Simulation summary

| crystal | space group | case | functional | remark | result |
|---|---|---|---|---|---|
| 4H-SiC | P6₃mc, #186 | Ga_{C}, 4H polytype, hexagonal (h) C site, charge +2, 3 unpaired electrons, no free-carrier scattering, 1e20 defects/cm³ | PBEsol (partly with r²SCAN force constants) + T-matrix and Boltzmann transport | the same calculation in r2SCAN missed its lab check on dopants that give free carriers; leaves out scattering by the defect's spin or reorientation; from a small supercell, whose images affect the defect strongly | ⟨τ_ph-def⁻¹⟩ at 2 THz (mass difference only) 0.40 ns⁻¹; ⟨τ_ph-def⁻¹⟩ at 3 THz (mass difference only) 2.6 ns⁻¹; ⟨τ_ph-def⁻¹⟩ at 4 THz (mass difference only) 12 ns⁻¹; ⟨τ_ph-def⁻¹⟩ at 6 THz (mass difference only) 190 ns⁻¹; ⟨τ_ph-def⁻¹⟩ at 8 THz (mass difference only) 90 ns⁻¹; ⟨τ_ph-def⁻¹⟩ at 12 THz (mass difference only) 63 ns⁻¹ |
| Si | - | As_{Si}, charge +1, no free-carrier scattering, 1e20 defects/cm³ | HSE06 (partly with r²SCAN force constants) + T-matrix and Boltzmann transport | the same calculation in r2SCAN missed its lab check on dopants that give free carriers | ⟨τ_ph-def⁻¹⟩ at 1 THz (mass difference only) 0.079 ns⁻¹; ⟨τ_ph-def⁻¹⟩ at 1.5 THz (mass difference only) 0.48 ns⁻¹; ⟨τ_ph-def⁻¹⟩ at 2 THz (mass difference only) 2.0 ns⁻¹; ⟨τ_ph-def⁻¹⟩ at 3 THz (mass difference only) 42 ns⁻¹; ⟨τ_ph-def⁻¹⟩ at 4 THz (mass difference only) 83 ns⁻¹; ⟨τ_ph-def⁻¹⟩ at 6 THz (mass difference only) 40 ns⁻¹ |
| MgO | Fm-3m | C on O's site, charge -2, no free-carrier scattering, 1e20 defects/cm³ | r²SCAN + T-matrix and Boltzmann transport | this method missed its lab check on dopants that give free carriers | ⟨τ_ph-def⁻¹⟩ at 2 THz (mass difference only) 0.0022 ns⁻¹; ⟨τ_ph-def⁻¹⟩ at 3 THz (mass difference only) 0.010 ns⁻¹; ⟨τ_ph-def⁻¹⟩ at 4 THz (mass difference only) 0.030 ns⁻¹; ⟨τ_ph-def⁻¹⟩ at 6 THz (mass difference only) 0.12 ns⁻¹; ⟨τ_ph-def⁻¹⟩ at 8 THz (mass difference only) 0.18 ns⁻¹; ⟨τ_ph-def⁻¹⟩ at 12 THz (mass difference only) 8.1 ns⁻¹ |
| zinc blende AlP | F4̄3m, #216 | C_{Al}, charge +1, no free-carrier scattering, 1e20 defects/cm³ | r²SCAN + T-matrix and Boltzmann transport | this method missed its lab check on dopants that give free carriers | ⟨τ_ph-def⁻¹⟩ at 1 THz (mass difference only) 0.010 ns⁻¹; ⟨τ_ph-def⁻¹⟩ at 1.5 THz (mass difference only) 0.054 ns⁻¹; ⟨τ_ph-def⁻¹⟩ at 2 THz (mass difference only) 0.19 ns⁻¹; ⟨τ_ph-def⁻¹⟩ at 3 THz (mass difference only) 1.3 ns⁻¹; ⟨τ_ph-def⁻¹⟩ at 4 THz (mass difference only) 6.7 ns⁻¹; ⟨τ_ph-def⁻¹⟩ at 6 THz (mass difference only) 28 ns⁻¹ |
| β-Ga₂O₃ | C2/m, #12 | C_{Ga}, tetrahedral Ga site, charge +1, C relaxed off the site, no free-carrier scattering, 1e20 defects/cm³ | r²SCAN + T-matrix and Boltzmann transport | this method missed its lab check on dopants that give free carriers; the longest shear waves are probably too slow | ⟨τ_ph-def⁻¹⟩ at 1 THz (mass difference only) 0.052 ns⁻¹ |
| diamond (C) | - | O_{C}, charge +2, no free-carrier scattering, 1e20 defects/cm³ | HSE06 (partly with r²SCAN force constants) + T-matrix and Boltzmann transport | the same calculation in r2SCAN missed its lab check on dopants that give free carriers; from a small supercell, whose images affect the defect strongly | ⟨τ_ph-def⁻¹⟩ at 4 THz (mass difference only) 0.0045 ns⁻¹; ⟨τ_ph-def⁻¹⟩ at 6 THz (mass difference only) 0.024 ns⁻¹; ⟨τ_ph-def⁻¹⟩ at 8 THz (mass difference only) 0.085 ns⁻¹; ⟨τ_ph-def⁻¹⟩ at 12 THz (mass difference only) 0.60 ns⁻¹; ⟨τ_ph-def⁻¹⟩ at 16 THz (mass difference only) 3.7 ns⁻¹; ⟨τ_ph-def⁻¹⟩ at 24 THz (mass difference only) 10 ns⁻¹ |
| InP | - | Se_{P}, charge +1, no free-carrier scattering, 1e20 defects/cm³ | r²SCAN + T-matrix and Boltzmann transport | this method missed its lab check on dopants that give free carriers | ⟨τ_ph-def⁻¹⟩ at 0.5 THz (mass difference only) 0.0091 ns⁻¹; ⟨τ_ph-def⁻¹⟩ at 1 THz (mass difference only) 0.21 ns⁻¹; ⟨τ_ph-def⁻¹⟩ at 1.5 THz (mass difference only) 2.6 ns⁻¹; ⟨τ_ph-def⁻¹⟩ at 2 THz (mass difference only) 7.0 ns⁻¹; ⟨τ_ph-def⁻¹⟩ at 3 THz (mass difference only) 3.1 ns⁻¹ |
| zinc blende Ge₀.₅Si₀.₅ | - | W_{Si}, ordered model, neutral, 2 unpaired electrons, 1e20 defects/cm³ | PBEsol (partly with r²SCAN force constants) + T-matrix and Boltzmann transport | the same calculation in r2SCAN missed its lab check; leaves out scattering by the defect's spin or reorientation; from a small supercell, whose images affect the defect strongly; the real, disordered material conducts heat much less well | ⟨τ_ph-def⁻¹⟩ at 0.5 THz (mass difference only) 0.060 ns⁻¹; ⟨τ_ph-def⁻¹⟩ at 1 THz (mass difference only) 1.4 ns⁻¹; ⟨τ_ph-def⁻¹⟩ at 1.5 THz (mass difference only) 20 ns⁻¹; ⟨τ_ph-def⁻¹⟩ at 2 THz (mass difference only) 180 ns⁻¹; ⟨τ_ph-def⁻¹⟩ at 3 THz (mass difference only) 32 ns⁻¹; ⟨τ_ph-def⁻¹⟩ at 4 THz (mass difference only) 33 ns⁻¹ |
| cubic BP | - | O_{P}, charge -1, O relaxed off the site, no free-carrier scattering, 1e20 defects/cm³ | HSE06 (partly with r²SCAN force constants) + T-matrix and Boltzmann transport | the same calculation in r2SCAN missed its lab check on dopants that give free carriers; from a small supercell, whose images affect the defect strongly | ⟨τ_ph-def⁻¹⟩ at 1.5 THz (mass difference only) 0.0077 ns⁻¹; ⟨τ_ph-def⁻¹⟩ at 2 THz (mass difference only) 0.024 ns⁻¹; ⟨τ_ph-def⁻¹⟩ at 3 THz (mass difference only) 0.13 ns⁻¹; ⟨τ_ph-def⁻¹⟩ at 4 THz (mass difference only) 0.41 ns⁻¹; ⟨τ_ph-def⁻¹⟩ at 6 THz (mass difference only) 2.5 ns⁻¹; ⟨τ_ph-def⁻¹⟩ at 8 THz (mass difference only) 12 ns⁻¹ |
| rhombohedral ZnInGaO₄ | R3m, #160 | Hf_{In}, ordered model, charge +1, no free-carrier scattering, 1e20 defects/cm³ | r²SCAN + T-matrix and Boltzmann transport | this method missed its lab check on dopants that give free carriers; the real, disordered material conducts heat much less well | ⟨τ_ph-def⁻¹⟩ at 0.5 THz (mass difference only) 0.0049 ns⁻¹; ⟨τ_ph-def⁻¹⟩ at 1 THz (mass difference only) 0.083 ns⁻¹; ⟨τ_ph-def⁻¹⟩ at 1.5 THz (mass difference only) 0.57 ns⁻¹; ⟨τ_ph-def⁻¹⟩ at 2 THz (mass difference only) 4.2 ns⁻¹; ⟨τ_ph-def⁻¹⟩ at 3 THz (mass difference only) 13 ns⁻¹; ⟨τ_ph-def⁻¹⟩ at 4 THz (mass difference only) 25 ns⁻¹ |
| sapphire (Al₂O₃) | - | In_{Al}, neutral, 1e20 defects/cm³ | HSE06 (partly with r²SCAN force constants) + T-matrix and Boltzmann transport | the same calculation in r2SCAN missed its lab check | ⟨τ_ph-def⁻¹⟩ at 2 THz (mass difference only) 1.1 ns⁻¹; ⟨τ_ph-def⁻¹⟩ at 3 THz (mass difference only) 9.2 ns⁻¹; ⟨τ_ph-def⁻¹⟩ at 4 THz (mass difference only) 82 ns⁻¹; ⟨τ_ph-def⁻¹⟩ at 6 THz (mass difference only) 150 ns⁻¹; ⟨τ_ph-def⁻¹⟩ at 8 THz (mass difference only) 76 ns⁻¹; ⟨τ_ph-def⁻¹⟩ at 12 THz (mass difference only) 41 ns⁻¹ |
| BN | F-43m | Sb on B's site, charge +1, 1 unpaired electron, no free-carrier scattering, 1e20 defects/cm³ | HSE06 (partly with r²SCAN force constants) + T-matrix and Boltzmann transport | the same calculation in r2SCAN missed its lab check on dopants that give free carriers; leaves out scattering by the defect's spin or reorientation; from a small supercell, whose images affect the defect strongly | ⟨τ_ph-def⁻¹⟩ at 3 THz (mass difference only) 2.6 ns⁻¹; ⟨τ_ph-def⁻¹⟩ at 4 THz (mass difference only) 13 ns⁻¹; ⟨τ_ph-def⁻¹⟩ at 6 THz (mass difference only) 560 ns⁻¹; ⟨τ_ph-def⁻¹⟩ at 8 THz (mass difference only) 280 ns⁻¹; ⟨τ_ph-def⁻¹⟩ at 12 THz (mass difference only) 69 ns⁻¹; ⟨τ_ph-def⁻¹⟩ at 16 THz (mass difference only) 58 ns⁻¹ |